DFT results

crystal	symmetry	method	result
SrFe₂O₄	P2₁/c, No. 14	r2SCAN+U	elastic stiffness C46 -2.2 GPa
Ti3Rh4In	R-3m	r²SCAN	L* 73; CIELAB a* (+ red, − green) 1; b* (CIELAB color) -4; chroma in the CIE L*a*b* colour space 4
C₃₂H₂₆N₂O₁₂	P1̄, No. 2	r2SCAN+rVV10 shifted to the HSE06 gap	calculated absorption onset relative to the band gap 0.00 eV; direct-transition absorption onset at α = 10 × 10⁴ cm⁻¹ 1.65 eV; α at 589 nm (direct transitions only) 0.00 per μm; maximum theoretical PV efficiency for a 0.5-micrometer-thick absorber (direct absorption only) 11.1 %
Zr₃AuO	Cmcm, No. 63	r²SCAN	unscreened intraband plasma energy 3.06 eV; lowest principal unscreened plasma frequency 2.38 eV; lowest-energy plasmon 14.14 eV; fraction of incident sunlight absorbed by an opaque specimen 44 %; T_vis of a 10 nm film 21 %; hyperbolic bandwidth 0.00 eV
KLaMo2O8	P-3m1	r²SCAN	energy above the convex hull 64 meV/atom; atomization energy per atom 5.81 eV/atom; ρ_calc 3.43 g/cm^3
ordered In₁.₅Ga₄.₅Sn	Immm, No. 71	r²SCAN	abs. cross section per particle volume (small sphere in water, 400–700 nm) 4.4 μm²/μm³; abs. cross section per particle volume (small sphere in water, 700–1350 nm) 1.2 μm²/μm³
SrLa₅Se₈	I4̄, No. 82	r2SCAN+rVV10	La 5d electron count per atom (filled states) 1.8; La 4f electron count per atom (filled states) 0.2; occupied La 4f band center relative to the Fermi level -3.16 eV; Se 4p electron count per atom (filled states) 4.6; occupied Se 4p band center relative to the Fermi level -4.24 eV
Y2FeZn	P4/mmm	r²SCAN	average imaginary part of the interband relative permittivity (800–2500 nm) 29
ScAg₂Zn₆	Immm, No. 71	r²SCAN	L* 85; CIELAB a* (+ red, − green) 0.00; b* (CIELAB color) 2; chroma in the CIE L*a*b* colour space 2
La₃Ag₂Ga₉	Immm, No. 71	r²SCAN	interband ε_2 at 3 eV 17; interband ε_2 at 5 eV 6.6
ordered Ba₀.₅Sr₀.₅Ga	P4/mmm, No. 123	r²SCAN	mean Bader atomic volume of barium 30.7 Å^3; mean Bader atomic volume of strontium 20.5 Å^3; mean Bader atomic volume of gallium 37.5 Å^3
Sc₃MgN	C2/m, No. 12	r²SCAN	density of states at the Fermi energy 0.75 per eV per atom
TiRuPdAl	P4mm, No. 99	r²SCAN	reflectivity (450 nm) 50 %; reflectivity (550 nm) 47 %; reflectivity (633 nm) 50 %; reflectivity (650 nm) 50 %
YCuS₂	P3m1, No. 156	r2SCAN shifted to the HSE06 gap	n(0) 2.65; high-frequency relative permittivity 7.00; 589 nm refractive index 2.89; birefringence in the long-wavelength limit 0.027; birefringence at a wavelength of 589 nm 0.052; direct-transition absorption onset at α = 1 × 10⁴ cm⁻¹ 3.04 eV
Li4PdSbO6	C2	r²SCAN	m*_DOS (electrons) 4.9 m₀; effective density of states at the conduction band edge at 300 K 2.7e+20 per cm³; splitting between the lowest CB and the next like-spin CB 0.38 eV; valence-band hole effective mass 7.7 m₀; density of states effective mass of holes 6.6 m₀; effective valence band density of states (300 K) 4.3e+20 per cm³
Y6BiTe5	C2/m	r2SCAN+rVV10	mean Bader atomic volume of yttrium 17.3 Å^3; mean Bader atomic volume of bismuth 43.1 Å^3; mean Bader atomic volume of tellurium 40.9 Å^3